Calculated properties

formula & symmetry & system & theory & remark & result \\
\hline
ZnIn2 & I4/mcm & (101) surface, 4.2 Å film & DFT (PBEsol) & - & DOS within ~0.2 eV of E_F 0.559 states/eV per atom \\
orthorhombic Cs2Au2Br3Cl3 & Fmm2, No. 42 & (110) slab, 4.0 Å thick & HSE06@PBE & doubtful: the k-mesh, or the interpolation on it, may be too coarse & calculated minimum direct band gap 2.295 eV \\
GaAlN2 & P4/mmm & (110) surface, 18.6 Å film & PBE0@PBE & - & electron affinity 2.80 eV \\
SiGe3 & Cmcm & - & SevenNet-0 (machine-learned potential) & - & cell volume per atom 22.6 Å3/atom \\